Computed values

Formula & Case & Method & Remark & Shortest Al–Al bond length [Å] & Al-Al bond length (max) [Å] & Al–F bond length to the adsorbate [Å] \\
\hline
pristine aluminum (111) substrate & surface Al atom (bonded to 8 Al, and to F of the adsorbate; 0.4 Å above the adsorbate-free surface's top heavy atom) beside reacted NF3 (split into N (on Al) and 3 × F (on Al)), surface concentration Γ = 0.91 nm⁻² & r2SCAN+rVV10 & other products may be lower & 2.62 & 2.95 & 1.83 \\